DFT results

According to r2SCAN+rVV10, Al₂AsSb [#156] (under biaxial strain of +1% in the (0001) plane) has a theoretical smallest direct gap of 0.670 eV.
According to GGA-PBEsol, In₅AlP₄Sb₂ [#156] (uniaxial strain ∥ [11̄00]: -0.75%) has a softest optical mode frequency at q = 0 (negative if unstable) of 24.00 cm-1.